BaH<sub>2</sub> in No. 225, with the lattice vectors of SrH<sub>2</sub>; LDA; calculated E<sub>g</sub>: 0.65 eV
InGa2AlO6 in R3, +0.5% biaxial strain in the (0001) plane; PBE+D3; calculated E<sub>g</sub>: 2.30 eV